First-principles data

compound; case; functional; remark; adsorption energy of the reacted state relative to the gas-phase molecule (negative if exothermic) [eV]
substrate-free MoS2 monolayer with sulfur vacancies on 1/16 of its top-face S sites and adsorbed MoCl5; coverage 0.72 per nm², reacted: split into MoCl4 (unbound) and Cl (on Mo), 1 Mo-Cl bond opened; r2SCAN+rVV10; "not checked against measurements; other products may be lower"; -1.51
OH adsorbed on α-cristobalite SiO2(101) with 4.9 NH2 per nm²; coverage 0.61 per nm², reacted: its O on 1 Si, H2N came loose from the slab, and in the surface 1 Si-N bond opened; rev-vdW-DF2//r2SCAN+rVV10; "not checked against measurements; the surface is metastable, as it has a lower form; other products may be lower"; -1.24
MeSH adsorbed on bare monoclinic HfO2(-111); coverage 0.76 per nm², reacted: split into CH3S (on Hf) and H (on O), 1 S-H bond opened; rev-vdW-DF2//r2SCAN+rVV10; "not checked against measurements; other products may be lower"; -1.37
CF2 adsorbed on hydroxylated MgO(111), with 13.1 bridging OH per nm²; coverage 1.09 per nm², reacted: split into CHOF (with OH from the surface, unbound) and F (on Mg), 1 C-F bond opened; HSE06-D3//r2SCAN+rVV10; "not checked against measurements; other products may be lower"; -2.44
SiH3(NMe2) adsorbed on bare Si(111), with adatoms and rest atoms (2×2); coverage 0.65 per nm², reacted: split into SiH3 (on Si) and C2H6N (on Si), 1 Si-N bond opened; HSE06-D3//r2SCAN+rVV10; "the same calculation in r2SCAN+rVV10 missed its lab check; other products may be lower"; -2.33
AlEt3 adsorbed on Ge(100)-(2×1), with one OH and one H on each dimer, and every OH on the same side of the row; coverage 0.78 per nm², reacted: split into AlC4H11O (with OH from the surface, on O) and C2H5 (on Ge), 1 Al-C bond opened; r2SCAN+rVV10; "not checked against measurements; counts from the monomer, though the vapour can be largely dimers; other products may be lower"; -2.89
XeF2 on θ-TaN(0001) with a full NH layer in place of the next N layer; coverage 1.12 per nm², reacted: split into Xe (unbound) and 2 × HF (with H from the surface, unbound), 2 Xe-F bonds opened; r2SCAN+rVV10; "not checked against measurements; an idealized termination"; -3.73
SiMe3(NHSiMe3) adsorbed on bare bixbyite In2O3(111); coverage 0.56 per nm², reacted: split into Si2C5H16N (on O) and CH3 (on O), 1 Si-C bond opened; r2SCAN+rVV10; "not checked against measurements; electrons probably enter the slab's conduction band, so it's sensitive to the cell and method; other products may be lower"; -2.12